Computed values

Formula	Symmetry	Case	Functional	Remark	Result	experiment
CsRb₂Ni₂F₇	I4/mmm	-	DFT (r2SCAN)	-	maximum atom-resolved spin moment 1.740 μ_B	-
Cs₂K₄Co₂O₅	P4₂/mnm	-	PBE+U	-	maximum atom-resolved spin moment 2.510 μ_B	-
Gd₅Pd₂In₄	Pbam	-	PBE+U	-	maximum atom-resolved spin moment 7.080 μ_B	-
spinel ZnCr₂S₄	-	-	PW91	-	maximum atom-resolved spin moment 2.909 μ_B	-
MgMnTe2	Pmn21	-	DFT (LDA)	not the ground state	maximum atom-resolved spin moment 4.161 μ_B	-
CsSr2V3O10	P4/mmm	-	PBE+U	-	maximum atom-resolved spin moment 0.000 μ_B	-
CdCl2-type CoCl₂	R3̄m	-	DFT (LDA)	-	maximum atom-resolved spin moment 2.402 μ_B	ordered moment = 3.1 μB (rhombohedral, for Co, neutron diffraction)
FeNbO₃	Cmcm	-	PBE+U	-	maximum atom-resolved spin moment 3.700 μ_B	-
BaBi2Mn2O8	R-3	-	DFT (r2SCAN)	-	maximum atom-resolved spin moment 2.760 μ_B	-
Ni2Cu2N	P4/mmm	-0.8% uniaxial strain along [110]	DFT-PBE	-	maximum atom-resolved spin moment 0.265 μ_B	-
Rb₃Mn₂VO₈	P3̄m1	-	PBE+U	-	maximum atom-resolved spin moment 2.990 μ_B	-
MnCo7	P4/mmm	+2.4% biaxial strain in the (001) plane, other dimensions held	DFT-PBEsol	doubtful	maximum atom-resolved spin moment 2.240 μ_B; total energy per atom referenced to zero strain 15.55 meV per atom	-